First-principles data

With r²SCAN+rVV10, we obtain for the (010) surface of β-ReCl4 in P2/c (ending in Cl over Cl, from the bulk band edges) an ionization potential of 6.67 eV.
Calculations on a self-trapped electron in GaInZn3O6 in R3m with r²SCAN (remark: no self-trapped carrier was found) yield a trapping energy of 0.00 eV.
With r²SCAN, we obtain for the Rh2PuSi2(101) surface in I4/mmm (top layer Pu, then Rh) a work function of 2.43 eV.
Calculations on Ta_Sc in cubic double perovskite TaScBa2O6 with HSE (remark: further charges may be stable) yield a transition level above valence band (+2/-1) of 4.58 eV and a transition level below conduction band (+2/-1) of 0.08 eV.
With r²SCAN, we obtain for the H_i-H_i complex in C-type Sc2O3 a metastable transition level above valence band (-1/-2) of 1.99 eV.
With r²SCAN with HSE06 band edges, we obtain for Co_Cu in β-Cu4BaS3 (8f site, fractional coordinates 0, 0.5, 0.13) (remark: The perfect crystal gains by a distortion that a defect or a carrier set off in another calculation, so it is probably unstable at 0 K, and these numbers are for the undistorted form) a transition level above valence band (+1/0) of 0.47 eV and a transition level below conduction band (+1/0) of 0.41 eV.
With r²SCAN with HSE06 band edges, we obtain for Ga_Ca in Ga4CaO7 in C2/c (remark: further charges may be stable) a unpaired electrons (charge +1) of 0.00 and a unpaired electrons (charge 0) of 1.
Calculations on a random alloy of (Ga0.9165Gd0.0835)2O3 in C2/m with r²SCAN yield a mean nearest neighbour distances (Ga–O) of 1.95 Å and a mean nearest neighbour distances (Gd–O) of 2.22 Å.